Simulation summary

## amorphous InGaZnO4 quenched at 270 K/ps, In atom (with a share of the trapped electrons; neighbours O at 2.15, 2.20, 2.20, 2.21 and 2.56 Å; nearest metal In at 2.80 Å; 4.25 Å from the defect) at interstitial H (charge -1; as a hydroxyl; nearest metals Ga at 2.3 Å, Ga at 2.8 Å, In at 3.3 Å, In at 3.3 Å and In at 3.6 Å)
LAK on r²SCAN geometries results
remark: such values missed their lab check, which had only other elements; a learned potential made the glass; metals trap two of the electrons, and in HSE06 such forms are almost never as stable as charge +1; the sign means little, as η is near 1
quadrupole coupling C_Q of ¹¹⁵In: 105 MHz
field-gradient asymmetry η: 0.96